When SrCoGe2 (space group Cmcm) is calculated with r²SCAN, the formation enthalpy is -0.36 eV/atom.

We ran r²SCAN on CoPd3Au (space group Cm, No. 8) and found that its formation enthalpy is -0.02 eV/atom.

We ran r²SCAN on La2Pd5Au12 (space group R-3m) and found that its formation enthalpy is -0.43 eV/atom.

When SrErInCl6 (space group P-31c, No. 163) is calculated with r2SCAN+rVV10, the formation enthalpy is -2.36 eV/atom.

When Ag7In2Ga2 (space group C2/m, No. 12) is calculated with r²SCAN, the formation enthalpy is 0.02 eV/atom.

When MgPd3Al3 (space group R-3m, No. 166) is calculated with r²SCAN, the formation enthalpy is -0.71 eV/atom.

We ran r2SCAN+rVV10 on Tl2PrScTe4 (space group P2/m, No. 10) and found that its formation enthalpy is -1.14 eV/atom.

When FeTc3O12 (space group R3c) is calculated with r²SCAN, the formation enthalpy is -1.47 eV/atom.